{"compound": "orthorhombic Cu6SnSb", "space_group": "No. 25", "system": "+1.5% uniaxial strain along [001]", "method": "BLYP", "remark": "doubtful: it relaxed to a cell whose proportions differ from the given one's by over 8%", "density of states within about 0.2 eV of the Fermi energy [states/eV per atom]": 0.301, "strain energy Es [meV atom⁻¹]": 0.395, "axial stress under uniaxial loading (tensile positive) [GPa]": 0.362}